Computed values

monoclinic ZrO2 (space group P21/c), Os on Zr's site, charge -3, spin 1/2, about C1 symmetry, nucleus: Zr with 7 O at 2.10 to 2.25 Å, 2.9 Å from the atom with the most spin / PBEsol on HSE06 geometries (remark: hardly checked against measurements for such a metal; this charge is never the stable one; the isotropic part lacks core polarization) / axial ⁹¹Zr hyperfine coupling b (A∥ = a + 2b) 0.93 MHz
V_C near the interface of SiO₂ on the polar faces of 4H-SiC, model 3, 0.7 Å into the 4H-SiC from interface 2, the C face, (000-1), of 4H-SiC against SiO2, at a site bonded to 4 Si, Fermi level at the VBM of 4H-SiC, against graphite / HISS (remark: one site in one model; the defect moves or rebonds away from this site; not converged with the cell's size; not checked against measurements) / formation energy (charge +2) -0.34 eV
amorphous Ga2O3, Ga atom (bonded to 5 O; 2.65 Å from the defect) at interstitial H (charge +1; as a hydroxyl; nearest metals Ga at 2.4 Å, Ga at 2.7 Å, Ga at 3.1 Å, Ga at 3.3 Å and Ga at 3.3 Å) / DFT (r2SCAN) (remark: not checked against measurements; a learned potential made the glass; without the cell's charged background, about 0.2 eV higher per unit of positive charge; with the core hole its sign may differ) / initial-state Ga 1s binding-energy shift (relative to its element's mean in the defect-free film) 0.34 eV / initial-state Ga 1s binding-energy shift (relative to the same atom without the defect) 0.08 eV
Ge adsorbed on free-standing single-layer 2H-MoSe₂ / r2SCAN+rVV10+SOC (remark: such values missed their lab check) / transition level above valence band (+2/+1) -0.06 eV / transition level below conduction band (+2/+1) 1.53 eV / transition level relative to the vacuum level (+2/+1) -5.54 eV / transition level above valence band (+1/0) 0.54 eV / transition level below conduction band (+1/0) 0.92 eV / transition level relative to the vacuum level (+1/0) -4.94 eV
clean Al(111) single-crystal surface, ordered monolayer of the alkyne C10H18 (R-C≡CH → RCC* + ½ H2, R = octyl) / r2SCAN+rVV10 on rev-vdW-DF2 geometries (remark: not checked against measurements; a thicker slab binds a little more weakly; a small difference, which magnifies errors) / reaction energy per added molecule (on going from 3.63 to 4.15 per nm², negative if favourable) -1.1 eV / reaction energy per added molecule (on going from 4.15 to 4.84 per nm², negative if favourable) -0.8 eV
antipolar Pbca polymorph of Hf₀.₅Zr₀.₅O₂ containing 3.12% scandium in its cation sublattice and 1.56% hydrogen in its anion sublattice, fully relaxed Zr₁₆Hf₁₅ScO₆₃H supercell, one special quasi-random structure / HSE06 on r2SCAN+rVV10 geometries (remark: not checked against measurements) / energy relative to the polar Pca21 phase -7.2 meV per formula unit
amorphous SiO2 with 4.1 F per nm², surface Si atom (bonded to 4 O, and to C of the adsorbate; 2.9 Å below the adsorbate-free surface's top heavy atom) beside intact adsorbed 1,3-dimethylimidazol-2-ylidene, coverage 0.69 per nm² / PBEsol ΔSCF on r2SCAN+rVV10 geometries (remark: its lab check passed, but had no case like this; one small patch, and a learned potential made the glass; the surface is metastable, as it has a lower form) / core-level Si 2p3/2 binding energy (from the vacuum level of the adsorbate-free surface, calibrated to one measured line) 108.67 eV / core-level Si 2p3/2 binding-energy shift (relative to the substrate's own line) -0.58 eV
in-plane diffusion of the O interstitial within the (011) twin boundary in MnP-type NiSi / DFT (r2SCAN) (remark: not checked against measurements; some host atoms leave their sites in the lowest form) / segregation energy from the same defect in bulk NiSi (negative if bound) -0.48 eV
InN (P63mc) with O on 1.39% of the N sites (4.5×10²⁰ cm⁻³), periodic array of neutral dopants, at the undoped r2SCAN lattice, no spin-orbit coupling / LAK on r2SCAN geometries (remark: not checked against measurements) / band velocity relative to the undoped band's (corrected for the array's band folding, at the Fermi surface) 0.99 / spectral weight kept by the unfolded band (at the Fermi surface) 98 % / share of the band on O (at the Fermi surface) 0.8 % / share of the band on the replaced atom before doping (at the Fermi surface) 0.8 %
gaseous HfCp2Br, name: bromobis(cyclopentadienyl)hafnium / binary-encounter-Bethe (BEB) theory on G0W0 levels//ωB97X-D3(BJ) (remark: not checked against measurements) / peak total electron-impact ionization cross section 34.0 Å² / electron energy at the peak of the ionization cross section 66 eV
RuAl(110) with 1.0 F per nm² on its terrace, etch step *RuF3 + *F → RuF4(g) (the Ru is an adatom, and takes F from the terrace), 1.00 nm² surface cell / r2SCAN+rVV10 (remark: r2SCAN+rVV10's magnetism here may be an artefact) / zero-point correction to the activation barrier -0.03 eV
beta-silicon nitride, Si antisite on the N site complexed with a Mg-for-Si substitution, charge -2, spin 1/2, on the N site with 3 Si at a mean 1.74 Å, about Cs symmetry, nucleus: N with 3 Si at 1.69 to 1.78 Å, 2.83 Å from the atom with the most spin, mean of 2 alike / DD-PBE0 on HSE06 geometries / isotropic ¹⁴N hyperfine coupling a 23.5 MHz / axial ¹⁴N hyperfine coupling b (A∥ = a + 2b) 2.85 MHz / quadrupole coupling eQVzz/h of ¹⁴N -2.35 MHz / net spin on the atom (in its Voronoi cell) 0.060 electrons
4H-SiC(000-1), with one H on each top C atom, after adsorbing 4.1 H per nm², reaction 1/2 H2(g) → H(surface), 0.98 nm² cell / (RPA+rSE)@PBEsol//r2SCAN+rVV10 (remark: r2SCAN+rVV10 missed its lab check on metals; a rebuilt layer, which a real surface needn't reach; on the hexagonally stacked one of this polytype's two terraces) / mean reaction energy (from zero up to this coverage) 0.37 eV
Ru on the Al site at the coincidence interface between Al₃Sc(111) and N-terminated TiN(111), A = 0.87 nm² per solute, coincidence lattice of 1:4 surface meshes, azimuthal rotation 0°, TiN strained by -3.4% and -3.4% / DFT (r2SCAN) (remark: this method missed its lab check; an idealized interface, with no sites tried inside the TiN; the conductor would break within itself first) / Rice-Wang change in the work of separation per solute atom (negative if embrittling) (solute on the Al3Sc fracture surface) 0.56 eV / change in the work of separation per area (solute on the Al3Sc fracture surface) 0.10 J/m²
gaseous C6F14, name: perfluorohexane / binary-encounter-Bethe (BEB) theory on G0W0 levels//ωB97X-D3(BJ) (remark: not checked against measurements) / total electron-impact ionization cross section at 200 eV 22.5 Å² / total electron-impact ionization cross section at 500 eV 15.2 Å² / total electron-impact ionization cross section at 1000 eV 9.75 Å²
hexagonal lanthanum oxide (space group P3̄m1), Si-for-La substitution complexed with a N-for-O substitution, charge +1, spin 1/2, on the O site with 6 La at a mean 2.73 Å, about Cs symmetry, nucleus: La with 6 O at 2.37 to 2.68 Å and 1 N at 2.69 Å, 2.69 Å from the atom with the most spin, mean of 2 alike / hybrid DFT (HSE06) (remark: this charge is never the stable one; the isotropic part lacks core polarization) / principal ¹³⁹La hyperfine value (smallest in size) -10.0 MHz / principal ¹³⁹La hyperfine value (middle in size) -17.7 MHz / principal ¹³⁹La hyperfine value (largest in size) -20.8 MHz